| Compound | Space group | System | Method | Remark | γ_surf [J/m²] | experiment |
|---|---|---|---|---|---|---|
| AlGa₂Sb₃ (010) surface | No. 44 | 19.5 Å thick film | RPBE | doubtful: it includes the strain energy of another functional's geometry | 0.35 | - |
| As₂CaV₂ (11-20) surface | No. 164 | 3.9 Å thick film | PET-OMat-S (machine-learned potential) | - | 1.08 | - |
| HgNa₂O₂ (110) surface | No. 139 | 7.4 Å thick film | PBE | - | 0.22 | - |
| hcp Ru (11-20) surface | - | 4.1 Å thick film | EAM (force field) | - | 3.14 | - |
| hcp Al (11-20) surface | - | 5.7 Å thick film | PET-OMat-S (machine-learned potential) | - | 0.87 | Al (fcc, Fm-3m): mean surface energy 1.169 J/m² (polycrystal, ultrasonic measurement) |
| TiW₂ (001) surface | No. 69 | 6.7 Å thick film | LDA | doubtful: it includes the strain energy of another functional's geometry | 3.39 | - |
| Nb₂PtRu (110) surface | No. 123 | 4.0 Å thick film | PBEsol | - | 2.58 | - |
| MoCr2Ge6 | C222 | (001) surface, 13.4 Å film | PBEsol | doubtful: it includes the strain energy of another functional's geometry | 1.40 | - |